DFT results

bare Ru(0001), surface Ru atom (bonded to 9 Ru, and to C and O of the adsorbate; 0.1 Å above the adsorbate-free surface's top heavy atom) beside intact adsorbed butanal, coverage 0.99 per nm² by r2SCAN on r2SCAN+rVV10 geometries -> Bader charge of Ru (ground state) 0.13 e, Bader charge of Ru (with the core hole, counting its charge) -0.16 e